Computed values

## CaCdTe2 (space group R-3m)
r2SCAN+rVV10 results
calculated band gap: 1.1 eV

## CoRbSe2 (space group C2/c)
r2SCAN+rVV10 results
calculated band gap: 0.1 eV

## Fe2GeMn (space group P21/m)
r²SCAN results
calculated band gap: 0.0 eV

## CrO2Rb (space group R-3m)
HSE results
calculated band gap: 4.2 eV

## As2K2Pd (space group Cmcm)
r2SCAN+rVV10 results
calculated band gap: 1.3 eV

## NaAlS2 (space group I-42d)
DD-RSH-CAM results
calculated band gap: 5.9 eV

## MgMo3F20 (space group P21/c)
r2SCAN+U+rVV10 results
calculated band gap: 2.5 eV

## O20Rb7Ti8 (space group P21/m)
HSE results
calculated band gap: 0.4 eV

## Mg2Sn7Te10 (space group P-3m1)
r²SCAN results
calculated band gap: 0.0 eV

## Ga3Pd4Sb (space group P21)
r²SCAN results
calculated band gap: 0.0 eV

## Mo2NiRu (space group I4/mmm)
r²SCAN results
calculated band gap: 0.0 eV

## K2C2O4·H2O (space group C2/c)
HSE results
calculated band gap: 5.3 eV

## Nb12O33TaTl (space group Pmmm)
HSE results
calculated band gap: 2.4 eV

## La3Li3O12W2 (space group Ia-3d)
HSE results
calculated band gap: 4.7 eV

## LiNa2Sb (space group F-43m)
HSE06 with spin-orbit coupling results
calculated band gap: 1.1 eV

## MgNiO4Si olivine
r2SCAN+U results
calculated band gap: 4.0 eV